compound, case, functional, remark, Bader charge of Ir (ground state) [e], "Bader charge of Ir (with the core hole, counting its charge) [e]"
adsorbate-free Ir(111), "surface Ir atom (bonded to H and 9 Ir; level with the adsorbate-free surface's top heavy atom; one of 3 alike) beside the adsorbed product of the step SiHMe3 → SiMe3* + H*, at a coverage of 0.98/nm²", r2SCAN on r2SCAN+rVV10 geometries, the product may have lower forms, -0.02, -0.17